DFT results

With DFT-r2SCAN, we obtain for the Σ5(210) symmetric tilt grain boundary with tilt axis [001] in fcc rhodium a shortest Rh-Rh contact of 2.37 Å.